{"compound": "bare TiN(100) surface", "system": "tetrakis(dimethylamido)hafnium adsorbed on a full inhibitor layer of 3-hexyne (bound by hexyne → C6H9* + ½ H2; 2.8 per nm²), slab cell with a surface area of 1.78 nm²", "method": "r2SCAN+rVV10", "remark": "its electronic state is in doubt", "shortest distance from the molecule's N to an inhibitor's H [Å]": 2.55, "height of the precursor's Hf above the undisturbed layer's top heavy atom [Å]": 2.1, "net Bader charge of the adsorbed molecule [e]": 0.01}